r2SCAN with HSE06 band edges gives Li_Ca in Ca3AlN3 (space group P2_1/c, No. 14) (4e (0.35, 0.72, 0.8)) (remark: further charges may be stable) a PL FWHM (300 K, electron capture, initial charge 0) of 0.50 eV. PBE0 predicts that v_Si–C_Si in beta-silicon nitride (remark: C_Si–v_Si(-4) may not be converged; C_Si–v_Si can rearrange into a lower defect; v_Si(-4) may not be converged; v_Si can rearrange into a lower defect) has a binding energy Eb (> 0 is attractive) for (C_Si-v_Si)^{-4} formed from C_Si^{0} + v_Si^{-4} of 0.96 eV. r²SCAN gives a (10-10)-oriented surface of V3AsTe3 (space group P6_3/m, No. 176) (Te-terminated, with V beneath) a change in distance of the outermost Te atoms from the slab midplane on relaxation of 0.11 Å. r2SCAN with HSE06 band edges predicts that Li_Sr in Sr2Sc2(B2O5)(BO3)2 (space group P-1, No. 2) (growth conditions giving the lowest defect formation energy) (remark: further charges may be stable) has a defect formation energy at the valence band maximum (q = 0) of 2.01 eV and a defect formation energy at the valence band maximum (q = -1) of 3.58 eV. r2SCAN+rVV10 predicts that a small electron polaron in Ag2CdSnSe3S (space group Cm, No. 8) (remark: no self-trapped carrier was found) has an E_trap of 0.00 eV. r²SCAN gives a (10-10)-oriented surface of MgZn7O8 (space group P3m1, No. 156) (Zn2O2-terminated, with Zn2O2 and Zn2O2 beneath and, on the other side, MgZnO2-terminated, with Zn2O2 beneath) a mean E_surf of 1.19 J/m2, an E − E_VBM of occupied surface states of 0.46 eV and a mean tensile surface stress τ (in-plane average) of -1.3 N/m. r²SCAN predicts that a (1 0 0)-oriented surface of Y2MnCoSi2C (space group Cm, No. 8) (Si-terminated, with Co beneath) has a vacuum work function of 4.75 eV. r2SCAN with HSE06 band edges gives v_F in CaSnF6 (space group Fm-3m, No. 225) a PL FWHM (300 K, hole capture, initial charge 0) of 0.91 eV.